First-principles data

germanium replacing one tantalum atom 0.6 Å below the nitrogen-terminated (10$\bar{1}$1) face of ε-phase TaN, Ge displaced from the lattice site after relaxation by rev-vdW-DF2 => nearest-neighbor Ge–Ta distance 2.81 angstrom